Calculated properties

rev-vdW-DF2 predicts that the band of the antisymmetric deformation of SiH3 bonded to Ge (2 modes per cell) at the reacting site after the step SiH4(g) → SiH3* + H* (at neighbouring atoms of two dimers in one row (bare Si and bare Ge)) on clean Si(001)-(2×1) surface (2.4 nm² cell) (remark: not checked against measurements; the product may have lower forms) has an infrared intensity (per cell, field normal to the surface) of 1.4 km/mol. rev-vdW-DF2 gives the band of the bend of SiH bonded to two Cl and O (the lower in wavenumber of 2 such; one mode per cell) at the reacting site after the step O-H* + SiHCl3 → O-SiHCl2* + HCl on amorphous SiO<sub>2</sub> with 4.1 OH/nm² (1.5 nm² cell) (remark: not checked against measurements; one small patch, and a learned potential made the glass; the product may have lower forms) an infrared intensity (per cell, field normal to the surface) of 27 km/mol.